2H-TaSe2 (space group P63/mmc) | HSE03 | density of states within about 0.4 eV of the Fermi energy: 0.574 states/eV per atom
FeGeRuTi (110) surface (space group #216), 4.2 Å thick | GGA-PBEsol | net magnetization: 0.26 μB/atom
B2CaLaNi6Pt2 (space group #191), neutral antisite Ca on the Pt sublattice (Ca(Pt)), 36-atom host supercell | r2SCAN meta-GGA (remark: doubtful: the average over energy may be far from the value at the Fermi level itself, and can even change the other way) | density of states within about 0.4 eV of the Fermi energy: 0.377 states/eV per atom
Nb2Pd9Pt (space group #123), neutral Pd vacancy (V(Pd)) (site 3 of 4), 24-atom host supercell | HSEsol | density of states within about 0.4 eV of the Fermi energy: 0.344 states/eV per atom
In2NbVO8 (space group I-4) | RPA@r²SCAN (remark: doubtful: the cell and its end members may not have kept one structure) | formation energy referenced to the I41/a phases of InVO4 and InNbO4: -7.095 meV atom⁻¹
AlCuHfIr (110) surface (space group #216), 6.6 Å thick | r2SCAN meta-GGA (remark: doubtful) | density of states within about 0.2 eV of the Fermi energy: 0.521 states/eV per atom
HfZr2C3 (space group P-3m1), (10-10) surface, 11.4 Å film | GGA-PBEsol | work function: 3.60 eV
C5Si3TiW (space group #156), neutral C vacancy (V(C)) (next to 3 Si and 1 W), 40-atom cell, μi = μi(pure element) | PET-OMat-S (machine-learned potential) | defect formation enthalpy ΔHf: 1.70 eV
Ga2La8Si (space group #2) | DFT-LDA | density of states within about 0.4 eV of the Fermi energy: 1.059 states/eV per atom
CuMgP (001) surface (space group #129), 18.3 Å thick | r2SCAN meta-GGA | electron affinity χ: 2.38 eV
MoPtSe6V (space group #8), freestanding sheet, layer count 2 | r²SCAN+rVV10+SOC | density of states within about 0.2 eV of the Fermi energy: 0.409 states/eV per atom
Mn3Pd4Zn (space group #139), neutral Pd vacancy (V(Pd)), 32-atom host supercell | r2SCAN meta-GGA | density of states within about 0.4 eV of the Fermi energy: 0.313 states/eV per atom | total spin moment ms of the cell: 0.027 Bohr magnetons | highest spin moment of any atom: 4.268 Bohr magnetons
Al6IrNb4Rh (space group #164) | PET-OMat-S (machine-learned potential) | E_f: -0.60 eV atom⁻¹
IrNi3Pd2 (space group #38) | r2SCAN meta-GGA | net magnetization: 0.65 μB/atom
Ti2WGe2 (space group P4/mbm) | r²SCAN+rVV10 | density of states within about 0.4 eV of the Fermi energy: 0.412 states/eV per atom
Ni2PtW (100) surface (space group #119), 3.6 Å thick | PBEsol+DMFT | largest persistent d-electron local moment in the paramagnet: 0.113 Bohr magnetons | highest instantaneous on-site magnetic moment of the d electrons: 1.055 Bohr magnetons | ratio of the quasiparticle effective mass to the band mass: 1.240
Ag2Au6Zn3 (100) surface (space group #12), 4.6 Å thick | HSE06 hybrid DFT | work function: 4.61 eV
Ir3Mn (space group #194) | GGA-PBEsol (remark: not the ground state) | elastic tensor component C13: 189.9 GPa | elastic tensor component C33: 591.1 GPa | elastic tensor component C44: 123.0 GPa | highest spin moment of any atom: 1.918 Bohr magnetons | Poisson's ratio (Hill): 0.279 | aggregate compressional wave velocity VP: 5.228 km/s
O10Sb3Sn2 (space group #12) | GGA-PBEsol | E_f: -1.47 eV atom⁻¹
Ag2Sn, thin film exposing the (100) face, thickness t ≈ 7 Å | GGA-PBEsol | lattice constant a: 3.640 Å | b-axis length: 8.688 Å | mean nearest-neighbour (NN) spacing: 2.820 Å | vertical height h between the lowest and highest atoms: 5.390 Å
AgBi2O6Ru (space group #146), neutral Bi vacancy (V(Bi)) (site 2 of 2), 30-atom cell, μi = μi(pure element) | HSE06 hybrid DFT (remark: doubtful: it includes the strain energy of another functional's geometry) | defect formation enthalpy ΔHf: 5.09 eV
Ta5W (100) surface (space group #65), 13.8 Å thick | r²SCAN+SOC | work function: 4.84 eV
AlTi (space group #156), neutral Al self-interstitial (Al(i)), 40-atom host supercell | GGA-PBEsol | density of states within about 0.4 eV of the Fermi energy: 0.827 states/eV per atom
LaNi3Pt2 (space group #191) | PET-OMat-S (machine-learned potential) | cell volume per atom: 16.4 Å3/atom